First-principles data

hydroxylated wurtzite ZnO(0001) with 5.6 bridging OH/nm², reaction O-SnI3* + H2O → O-SnI2(OH)* + HI (co-reactant's ligand exchange; following O-H* + SnI4 → O-SnI3* + HI; the grafted Sn is bonded to two O of the surface; one surface proton has also moved), 1.08 nm² supercell / r2SCAN+rVV10 (remark: other bonds change too; the polar slab has an unscreened field) / change in zero-point energy from the separated reactants to the separated products: -0.10 eV
CaMgSi₂O₆ with an amorphous structure, reaction Ca-O + H2 → Ca-H + H-O of one molecule with one Ca-O bond, bond length 2.36 Å (representative site), attacked Ca bonded to 6 O, leaving O bonded to 1 Si, 1 Mg and 1 Ca, angles to the bond 104° and 129° / r2SCAN+rVV10 (remark: a learned potential made the glass; other bonds change too; the attacked bond doesn't fully break) / zero-point energy correction to the reaction energy (relative to the free gas and the empty glass): 0.21 eV
bixbyite-phase In₂O₃(111) with a hydroxyl coverage of 3.4 bridging OH per nm², reaction O-H* + ZrCl4 → O-ZrCl3* + HCl (first ligand exchange), cell area 1.78 nm² / r2SCAN+rVV10 / ZPE(separated products) − ZPE(separated reactants): -0.10 eV
Hf₂Si₂O₅N₂ with an amorphous structure, reaction Si-O + HCl → Si-Cl + H-O of one molecule with one Si-O bond, single site picked for low TS energy, d(Si–O) = 1.58 Å, attacked Si coordination 4 O, leaving O coordination 1 Si + 1 Hf, ∠Si–O–Hf = 139° / r2SCAN+rVV10 (remark: a learned potential made the glass; other bonds change too; the molecule splits at another bond first; the attacked bond doesn't fully break) / zero-point energy correction to the reaction energy (relative to the free gas and the empty glass): 0.15 eV
amorphous SiOC (9 at.% C, no H, modeled as Si₄₂C₁₀O₆₄), reaction Si-C + HBr → Si-Br + H-C of one molecule with one Si-C bond, at a 1.89 Å scissile bond chosen as representative, where the attacked silicon has 3 O and 1 C ligands and the leaving carbon binds 4 Si, its other bonds at 107°, 114° and 117° to this one / r2SCAN+rVV10 (remark: the glass is a bond-switching model; the molecule splits at another bond first) / zero-point energy correction to the reaction energy (relative to the free gas and the empty glass): 0.16 eV
F-terminated Si(100)-(2×1), one F per dimer atom, etch step Cl(g) → Cl (on its neighbour Si), with none of the surface's bonds parted (the first reaction of Cl• near the Si-Si back bond of (*Si)2SiF2; once the site has reacted with 1 F2), 1.18 nm² supercell / r2SCAN+rVV10 (remark: the path was followed in a higher electronic state; without the halogen atom's spin-orbit coupling) / difference in zero-point vibrational energy between the product and the separated reactants: 0.01 eV
Re(0001) with 8.6 F per nm² on its terrace, etch step *ReF4 + *F → ReF5(g) (the Re is an adatom, and takes F from the terrace), 1.05 nm² cell / r2SCAN+rVV10 (remark: the open-shell product is less sure; the reference surface relaxed to a lower form; the surface rearranged as it relaxed) / ZPE correction to ΔEr to the separated products: 0.00 eV
hydroxylated ZrO₂(-111) of the monoclinic phase, with 2.3 terminal and 2.3 bridging OH groups and 2.3 H₂O per nm², reaction O-H* + Si2Cl6 → O-Si(SiCl3)Cl2* + HCl (first ligand exchange; SiCl3 = trichlorosilyl), cell area 1.33 nm² / r2SCAN+rVV10 (remark: other bonds change too) / ZPE(separated products) − ZPE(separated reactants): -0.12 eV
otherwise H-covered Ge(110), reaction Br* + H* → HBr(g) (recombinative desorption) at two top atoms that face each other across a trough (Ge-Br and Ge-H), 1.36 nm² cell / r2SCAN+rVV10 / ZPE correction to the reaction energy, with separated products as the final state: -0.07 eV
otherwise H-terminated diamond (110) surface, reaction SiH2(g) → SiH2* (addition to dangling bonds; one Si atom bonds to the bare site) at a bare C atom, with an H-terminated C neighbour, 1.07 nm² supercell / r2SCAN+rVV10 (remark: a structure isn't fully relaxed) / zero-point vibrational contribution to the energy of reaction, with the separated reactants as the zero of energy and the product as the final state: 0.16 eV
bare β-Si3N4(0001), reaction SiCl3* → SiCl2* + Cl* (further dissociation; following Si2Cl6 → SiCl3* + SiCl3*; the grafted Si is bonded to one N of the surface; SiCl3 = trichlorosilyl), 1.50 nm² cell / r2SCAN+rVV10 (remark: other bonds change too; the starting surface has a lower form) / ZPE correction to the reaction energy: 0.00 eV
Si0.5Ge0.5(100)-(2×1), with one H on each dimer atom, etch step F2(g) → F (on a further Si) + F (on its neighbour Si), with the surface's Si-Si and Ge-Si parted (the first reaction of F2 near the Ge-Si back bond of (*Si)2(*SiH)GeH), near the site: one Si atom starts bonded to Si at 2.36, Si at 2.36, Si at 2.39, Ge at 2.41 Å, 1.22 nm² cell / r2SCAN+rVV10 (remark: one random arrangement of the alloy) / difference in zero-point vibrational energy between the product and the separated reactants: 0.04 eV